* intermediate in the aqueous cleavage of the Sc-N bond of Sc(OH)F(H2O)-NHSc(OH)2(H2O) (a cluster model of ScN) by H2O2 (keeping its O-O bond), 3 further explicit waters, etchant at 1 mol/L, a path on which the metal first binds the new group; at this point: with the bond whole and a new group other than water on the metal: ωB97M-V/SMD//B3LYP-D4 WBI(Sc–N_leaving) 0.47, central Sc atomic charge (IAO) 1.39 e, IAO charge on the leaving N -0.99 e